## GeTi3C3Sn [#38]
DFT (r2SCAN) results
calculated band-gap energy: 0.0 eV

## MnRhPtGa intermetallic [#216]
DFT (r2SCAN) results
calculated band-gap energy: 0.0 eV